Simulation summary

Compound & Space group & observed & Method & Result \\
\hline
C6H7O2P & Pna21 & - & r²SCAN+rVV10 & hydrostatic pressure coefficient of the energy gap -137 meV/GPa; calculated band-gap deformation potential dE_g/d ln V 1.62 eV; calculated volume deformation potential of the minimum direct band gap 1.86 eV; bulk modulus 11.8 GPa \\
BiP4O12 & C2/c & - & r²SCAN & hydrostatic pressure coefficient of the energy gap 19.7 meV/GPa; calculated band-gap deformation potential dE_g/d ln V -0.81 eV; calculated volume deformation potential of the minimum direct band gap -3.74 eV; log-log slope of magnetic moment versus volume 0.06; bulk modulus 41.1 GPa \\
Sr3Ge2B6O16 & P-1 & - & r²SCAN & hydrostatic pressure coefficient of the energy gap 55.5 meV/GPa; calculated band-gap deformation potential dE_g/d ln V -4.96 eV; calculated volume deformation potential of the minimum direct band gap -5.01 eV; bulk modulus 89.3 GPa \\
Al2P4Sr3 & Pnnm & - & r²SCAN+rVV10 & hydrostatic pressure coefficient of the energy gap -15.0 meV/GPa; calculated band-gap deformation potential dE_g/d ln V 0.76 eV; calculated volume deformation potential of the minimum direct band gap 0.74 eV; bulk modulus 50.5 GPa \\
CuSSe2TlZr & Cmcm & - & r²SCAN & hydrostatic pressure coefficient of the energy gap -7.9 meV/GPa; calculated band-gap deformation potential dE_g/d ln V 0.33 eV; calculated volume deformation potential of the minimum direct band gap 0.33 eV; bulk modulus 41.6 GPa \\
Ag2P3 & C2/m & - & r²SCAN & hydrostatic pressure coefficient of the energy gap -42.3 meV/GPa; calculated band-gap deformation potential dE_g/d ln V 2.99 eV; calculated volume deformation potential of the minimum direct band gap 3.62 eV; bulk modulus 70.8 GPa \\
C8H12FeK2N12 & R-3 & - & r²SCAN+rVV10 & hydrostatic pressure coefficient of the energy gap 50.0 meV/GPa; calculated band-gap deformation potential dE_g/d ln V -1.01 eV; calculated volume deformation potential of the minimum direct band gap -1.07 eV; bulk modulus 20.2 GPa \\
TiS2 & R-3m & TiS2 (P-3m1): bulk modulus 45.9 GPa & r²SCAN+rVV10 & hydrostatic pressure coefficient of the energy gap -89.4 meV/GPa; calculated band-gap deformation potential dE_g/d ln V 2.71 eV; calculated volume deformation potential of the minimum direct band gap 0.72 eV; bulk modulus 30.3 GPa \\
C2H5ClN6PbS & P21/c & - & r²SCAN+rVV10 & hydrostatic pressure coefficient of the energy gap 0.1 meV/GPa; calculated band-gap deformation potential dE_g/d ln V 0.00 eV; calculated volume deformation potential of the minimum direct band gap -0.03 eV; bulk modulus 25.1 GPa \\
O3Pb2 & P21/c & - & r²SCAN & hydrostatic pressure coefficient of the energy gap 19.3 meV/GPa; calculated band-gap deformation potential dE_g/d ln V -1.49 eV; calculated volume deformation potential of the minimum direct band gap -0.56 eV; bulk modulus 77.5 GPa \\
clathrate-I Si & - & Si (Fd-3m): pressure slope of the gap -14.1 meV/GPa; Si (diamond, Fd-3m): bulk modulus 98 GPa & r²SCAN & hydrostatic pressure coefficient of the energy gap -32.3 meV/GPa; calculated band-gap deformation potential dE_g/d ln V 2.65 eV; calculated volume deformation potential of the minimum direct band gap 2.61 eV; bulk modulus 82.3 GPa \\
AgF6Zr & P-1 & - & r²SCAN & hydrostatic pressure coefficient of the energy gap 35.2 meV/GPa; calculated band-gap deformation potential dE_g/d ln V -0.35 eV; calculated volume deformation potential of the minimum direct band gap -0.36 eV; log-log slope of magnetic moment versus volume -0.05; bulk modulus 9.8 GPa \\